Computed values

Crystal, Space group, Method, Density [g cm⁻³], Nearest-neighbor distance averaged over all atoms [Å], Unit cell dimension a [Å], c-axis length [Å], Mean Si-site bond distance (CN = 10) [Å]
TiWSi, I4mm, PBEsol, 9.830, 2.661, 3.248, 8.321, 2.698